DFT results

SrPo [Fm-3m, cubic] / r2SCAN+rVV10 and r2SCAN / frequency of the most intense IR-active phonon 108 cm^-1 / integrated molar absorption coefficient of the strongest IR band 263 km/mol / summed IR intensity ΣI_IR 263 km/mol / max. polar LO freq. 144 cm^-1
intermetallic CoRu7 [P-6m2, hexagonal], at 300 K / DFT-r2SCAN / median mean free path of heat-carrying phonons 25 nm / median group speed of heat-conducting phonon modes 2.3 km s⁻¹ / κ-weighted median phonon relaxation time 13 ps
Mg2Si5N8 [Cc, monoclinic] / DFT-r2SCAN / NLO coefficient d_powder 0.76 pm/V / largest nonlinear optical coefficient d with fundamental and second harmonic polarised in the same direction 1.53 pm/V / Miller's ratio 0.031 pm/V
PtSiS [Pca21], at 600 K / DFT-r2SCAN / lattice heat conductivity 16 W/(m·K) / isotope-pure lattice thermal conductivity (LTC) 16 W/(m·K) / lattice thermal conductivity at a grain size of 100 nm 8.3 W/(m·K) / thermal diffusivity of the lattice 6.4 mm²/s / isochoric heat capacity Cv 2.43 MJ/(m³ K) / specific-heat-weighted anharmonic phonon linewidth in percent of frequency 0.55